DFT results

1. bixbyite In2O3 (Ia-3), B on O's site, charge +5, B relaxed off the site, like an interstitial beside a vacancy: HSE d(B–O) for the nearest O atom among the neighbours of B and of its original site 1.47 Å, B–O bond-stretching force constant (closest O atom among the neighbours of B and of its original site) 13.2 eV/Å², interatomic distance from B to its 2nd nearest O among the neighbours of B and of its original site 1.47 Å, B–O stretching force constant for the 2nd nearest O atom among the neighbors of B and of its initial site 12.4 eV/Å², 3rd shortest B–O distance, counting neighbors of B and of its unrelaxed position 1.50 Å, radial force constant for the 3rd shortest B–O contact (counting O atoms neighbouring B or its unrelaxed site) 9.4 eV/Å²